DFT results

Crystal, Space group, Method, θD from the mean sound velocity [K]
V2W, P-3m1, GGA-PBEsol, 323.4
ZnTiHfN, "Cmcm, no. 63", GGA-PBEsol, 474.6